{"compound": "reaction Ru(cymene)(chd)* → Ru(cyclo[C(CH(CH3)2)CHCHC(CH2)CHCH])(chd)* + H* on Ru(0001) precovered with 5.7 NH per nm²", "system": "1.59 nm² cell, chd: 1,3-cyclohexadiene, cymene: p-cymene", "method": "optB88-vdW//rev-vdW-DF2", "remark": "the same calculation in rev-vdW-DF2 missed its lab check on clean surfaces' barriers; any barrier to entering the layer is left out", "ETS relative to the gas-phase reactant [eV]": -0.45}
{"compound": "H-elimination step cyclo[CH(CH₂CH₃)CH₂CH₂CH₂CH₂CH₂]* → cyclo[C(CH₂CH₃)CH₂CH₂CH₂CH₂CH₂]* + H* on an Mo(321) slab", "method": "RPBE//rev-vdW-DF2", "ETS relative to the gas-phase reactant [eV]": 1.29}